Calculated properties

When GaAl₂Sb₃ (I4̄m2, no. 119) (uniaxial [001] strain of -1%) is calculated with DFT (PBEsol), the hole mass (harmonic mean over directions) is 0.118 m_e, the energy relative to the unstrained cell is 0.504 meV/atom and the uniaxial stress, positive in tension is -0.535 GPa.
We ran r2SCAN meta-GGA on CdAlInTe4 (I-4) and found that its hole mass (harmonic mean over directions) is 0.310 m_e.
We ran DFT (PBE) on H₂ZrTeO₆ (R3̄, no. 148) (at a pressure of 16 GPa) (remark: doubtful) and found that its hole mass (harmonic mean over directions) is 1.089 m_e.
We ran GLLB-SC on W₄S₇Se (P3m1, no. 156) and found that its hole mass (harmonic mean over directions) is 0.847 m_e.
When GaAlSb₂ (Cm, no. 8) (uniaxial [001] strain of +1.6%) is calculated with r2SCAN+rVV10, the hole mass (harmonic mean over directions) is 0.167 m_e.
We ran DFT (PBE) on HfZrGe₂O₈ (I4̄, no. 82) (under biaxial strain of +2% in the (001) plane, other dimensions fixed) (remark: doubtful) and found that its hole mass (harmonic mean over directions) is 4.828 m_e and its energy relative to the unstrained cell is 12.93 meV/atom.
We ran r2SCAN+D3(BJ) on Cs₂Ge₂Cl₃Br₃ (Cm, no. 8) and found that its hole mass (harmonic mean over directions) is 0.093 m_e.
We ran DFT (PBE) on Sn3SSeTe (I4mm) and found that its hole mass (harmonic mean over directions) is 0.413 m_e.
We ran DFT (PBEsol) on GaScIn₂N₄ (Cm, no. 8) and found that its hole mass (harmonic mean over directions) is 0.519 m_e.
When CaMgOS (Pmmm, no. 47) is calculated with SCAN, the hole mass (harmonic mean over directions) is 0.910 m_e.
When HfZrSi₂O₈ (Immm, no. 71) is calculated with DFT (PBEsol), the hole mass (harmonic mean over directions) is 1.670 m_e.
When HfSnSi₂O₈ (P2, no. 3) (+2% isotropic strain within the (010) plane) is calculated with r2SCAN meta-GGA (remark: doubtful), the hole mass (harmonic mean over directions) is 2.975 m_e.
We ran DFT (PBE) on a two-dimensional crystal of WSSe and found that its hole mass (harmonic mean over directions) is 0.460 m_e.
We ran PBE+D3 on In2Si2O7 (C2/m) (-2.4% uniaxial strain along [100]) (remark: doubtful) and found that its hole mass (harmonic mean over directions) is 2.157 m_e.
We ran r2SCAN meta-GGA on hexagonal CdS (sheared by +4.5% between the [112̄0] and [0001] axes) and found that its hole mass (harmonic mean over directions) is 0.416 m_e, its energy relative to the unstrained cell is 2.367 meV/atom and its shear stress is 0.664 GPa. In experiments on unstrained CdS (P63mc), the hole mass is 0.8 m_e (300 K).
When anti-Ruddlesden-Popper Sr₄Sb₂O is calculated with DFT (PBE), the hole mass (harmonic mean over directions) is 0.272 m_e, the shear modulus (Hill average) is 27.71 GPa, the Young's modulus (Hill average) is 67.93 GPa, the elastic constant C11 is 85.87 GPa and the elastic constant C12 is 19.73 GPa.
We ran DFT (PBEsol) on alpha-LiH₂N (at a pressure of 2 GPa) and found that its hole mass (harmonic mean over directions) is 3.607 m_e.
We ran DFT (PBEsol) on HfTiZr2O8 (I-42m) and found that its hole mass (harmonic mean over directions) is 1.579 m_e.
When Sr₄ZrTi₃O₁₂ (Pmmm, no. 47) (at a pressure of 2 GPa) is calculated with DFT (PBE), the hole mass (harmonic mean over directions) is 1.258 m_e.
When cubic perovskite CaHfO₃ (Pm3̄m, no. 221) is calculated with DFT-LDA (remark: doubtful), the hole mass (harmonic mean over directions) is 2.131 m_e.
When orthorhombic SiSe₂ (Ibam, no. 72) (+3% isotropic strain within the (100) plane) is calculated with PBEsol+D3(BJ), the hole mass (harmonic mean over directions) is 1.284 m_e.
When smithsonite (ZnCO3) (R-3c) (at 5 GPa) is calculated with optB88-vdW, the hole mass (harmonic mean over directions) is 1.675 m_e.
When Hf₂ZrSnO₈ (Amm2, no. 38) is calculated with TPSS (remark: doubtful), the hole mass (harmonic mean over directions) is 1.520 m_e.
When defect chalcopyrite CdAl₂S₄ is calculated with WC (remark: doubtful), the hole mass (harmonic mean over directions) is 2.086 m_e.
We ran r2SCAN meta-GGA on ScBi2GaO6 (R-3) and found that its hole mass (harmonic mean over directions) is 1.660 m_e.
We ran DFT-LDA on Al₂Ga₂P₃As (Pm, no. 6) (+1.6% [100] uniaxial strain, lateral dimensions fixed) and found that its hole mass (harmonic mean over directions) is 0.284 m_e, its energy relative to the unstrained cell is 2.897 meV/atom and its uniaxial stress, positive in tension is 2.794 GPa.
We ran vdW-DF-C09 on GaAl₂B₃N₆ (Cm, no. 8) (remark: doubtful) and found that its hole mass (harmonic mean over directions) is 0.789 m_e.
We ran r2SCAN meta-GGA on Tl₆SiGeF₁₄ (Cmmm, no. 65) (+2.4% isotropic strain within the (100) plane) (remark: doubtful) and found that its hole mass (harmonic mean over directions) is 1.151 m_e.
We ran DFT (PBE) on Ba2AlTaO6 (P4/mmm) (remark: doubtful) and found that its hole mass (harmonic mean over directions) is 1.344 m_e.
We ran DFT (PBEsol) on hexagonal La2O3 (P-3m1) (+2% uniaxial strain along [1-100]) (remark: doubtful) and found that its hole mass (harmonic mean over directions) is 1.454 m_e.
We ran optB86b-vdW on a two-dimensional crystal of In₄TeSeS₂ and found that its hole mass (harmonic mean over directions) is 0.275 m_e.
We ran DFT (PBEsol) on InGa₃P₄ (P3m1, no. 156) and found that its hole mass (harmonic mean over directions) is 0.258 m_e.